Calculated properties

P63/mmc Be(0001) on I-42d AgGaTe2(110)
functional: r²SCAN+rVV10
minimum interfacial distance: 2.35 Å
potential step due to the interface dipole: 1.03 eV

tetragonal TaMoN(001)/cubic ScNiSb(100) interface
functional: r²SCAN+rVV10
minimum interfacial distance: 1.84 Å
potential step due to the interface dipole: -1.03 eV

cubic Ca(111)/wurtz-stannite Cu<sub>2</sub>CdSiSe<sub>4</sub>(010) interface
functional: r²SCAN+rVV10
minimum interfacial distance: 2.76 Å
potential step due to the interface dipole: -1.35 eV

rhombohedral PdCoO<sub>2</sub>(01-15)/hexagonal CdSe(10-10) interface
functional: r²SCAN+rVV10
minimum interfacial distance: 2.26 Å
potential step due to the interface dipole: -0.36 eV

C2/m Ta2Te3(20-1) on P42/nmc HfO2(100)
functional: r²SCAN+rVV10
minimum interfacial distance: 2.92 Å
potential step due to the interface dipole: -0.14 eV

Fddd TiGe2(001) on R-3m Bi2Se3(0001)
functional: r²SCAN+rVV10
minimum interfacial distance: 2.70 Å
potential step due to the interface dipole: -0.38 eV

orthorhombic ZrGe<sub>2</sub>(010)/orthorhombic Bi<sub>2</sub>TeO<sub>5</sub>(100) interface
functional: r²SCAN+rVV10
minimum interfacial distance: 2.05 Å
potential step due to the interface dipole: 0.42 eV

fcc Rh(110)/trigonal Cs<sub>2</sub>PtC<sub>2</sub>(10-10) interface
functional: r²SCAN+rVV10
minimum interfacial distance: 3.11 Å
potential step due to the interface dipole: 2.87 eV

tetragonal MnAl(201)/hexagonal BN(0001) interface
functional: r²SCAN+rVV10
minimum interfacial distance: 2.91 Å
potential step due to the interface dipole: 0.91 eV

hexagonal TaSi<sub>2</sub>(10-10)/tetragonal Zr<sub>3</sub>GeO<sub>8</sub>(101) interface
functional: r²SCAN+rVV10
minimum interfacial distance: 1.76 Å
potential step due to the interface dipole: 0.95 eV

cubic YSb(100)/monoclinic HfZrO<sub>4</sub>(001) [ferroelectric hafnia (100)] interface
functional: r²SCAN+rVV10
minimum interfacial distance: 2.16 Å
potential step due to the interface dipole: -0.04 eV

tetragonal Ni<sub>2</sub>B(101)/trigonal La<sub>2</sub>O<sub>3</sub>(0001) interface
functional: r²SCAN+rVV10
minimum interfacial distance: 1.95 Å
potential step due to the interface dipole: 1.47 eV

WC-type ZrTe(10-10)/cubic ScF<sub>3</sub>(110) interface
functional: r²SCAN+rVV10
minimum interfacial distance: 2.25 Å
potential step due to the interface dipole: -0.78 eV

cubic MgAg(111)/cubic ZrO<sub>2</sub>(111) interface
functional: r²SCAN+rVV10
minimum interfacial distance: 1.99 Å
potential step due to the interface dipole: 0.30 eV

Pm-3m TbMg(100) on P-1 HfZrO4(001) [baddeleyite (001)]
functional: r²SCAN+rVV10
minimum interfacial distance: 2.24 Å
potential step due to the interface dipole: -0.92 eV

antifluorite Ir<sub>2</sub>P(111)/triclinic Fe<sub>3</sub>Al<sub>2</sub>Si<sub>3</sub>(001) interface
functional: r²SCAN+rVV10
minimum interfacial distance: 2.21 Å
potential step due to the interface dipole: 0.59 eV

hexagonal WC(11-20)/rhombohedral NiTiO<sub>3</sub>(0001) interface
functional: r²SCAN+rVV10
minimum interfacial distance: 1.98 Å
potential step due to the interface dipole: 1.49 eV

cubic LaRh<sub>2</sub>(110)/cubic CdSe(110) interface
functional: r²SCAN+rVV10
minimum interfacial distance: 2.54 Å
potential step due to the interface dipole: -1.35 eV

orthorhombic MoP<sub>2</sub>(010)/scheelite-type ZrGeO<sub>4</sub>(001) interface
functional: r²SCAN+rVV10
minimum interfacial distance: 1.71 Å
potential step due to the interface dipole: 0.66 eV

cubic ScPt(110)/cubic Rb<sub>2</sub>Se(110) interface
functional: r²SCAN+rVV10
minimum interfacial distance: 2.92 Å
potential step due to the interface dipole: 1.99 eV

tetragonal Nb<sub>3</sub>Si(110)/rhombohedral AlF<sub>3</sub>(01-12) interface
functional: r²SCAN+rVV10
minimum interfacial distance: 2.24 Å
potential step due to the interface dipole: -1.46 eV

fcc Rh(111)/trigonal CaZn<sub>2</sub>P<sub>2</sub>(0001) interface
functional: r²SCAN+rVV10
minimum interfacial distance: 2.43 Å
potential step due to the interface dipole: 1.30 eV

α-Pt<sub>2</sub>Si(100)/tetragonal Ba<sub>2</sub>SnO<sub>4</sub>(001) interface
functional: r²SCAN+rVV10
minimum interfacial distance: 1.65 Å
potential step due to the interface dipole: 2.88 eV

R32 Ni3Se2(01-12) on I-42d AgInSe2(110)
functional: r²SCAN+rVV10
minimum interfacial distance: 2.34 Å
potential step due to the interface dipole: 0.05 eV

cubic C(111)/cubic Si(111) interface
functional: r²SCAN+rVV10
minimum interfacial distance: 1.95 Å

hexagonal V<sub>2</sub>AlC(0001)/rhombohedral KPrTe<sub>2</sub>(10-14) interface
functional: r²SCAN+rVV10
minimum interfacial distance: 2.68 Å
potential step due to the interface dipole: 1.76 eV

Fm-3m Au(100) on R-3m CuAlO2(01-12)
functional: r²SCAN+rVV10
minimum interfacial distance: 2.78 Å
potential step due to the interface dipole: 0.73 eV

orthorhombic PtGe(001)/cubic FeS<sub>2</sub>(100) interface
functional: r²SCAN+rVV10
minimum interfacial distance: 2.29 Å
potential step due to the interface dipole: -0.10 eV

cubic Sr<sub>3</sub>SnO(100)/rhombohedral Sb<sub>2</sub>Te<sub>3</sub>(0001) interface
functional: r²SCAN+rVV10
minimum interfacial distance: 3.27 Å
potential step due to the interface dipole: -1.17 eV

cubic Pd<sub>3</sub>Sn(100)/tetragonal Cu<sub>2</sub>WS<sub>4</sub>(001) interface
functional: r²SCAN+rVV10
minimum interfacial distance: 2.46 Å
potential step due to the interface dipole: 0.21 eV

tetragonal Ni<sub>3</sub>P(101)/tetragonal TeO<sub>2</sub>(101) interface
functional: r²SCAN+rVV10
minimum interfacial distance: 1.87 Å
potential step due to the interface dipole: -0.18 eV

tetragonal TiAlN<sub>2</sub>(001) [rock salt (100)]/orthorhombic GdAlO<sub>3</sub>(100) interface
functional: r²SCAN+rVV10
minimum interfacial distance: 1.80 Å
potential step due to the interface dipole: -0.22 eV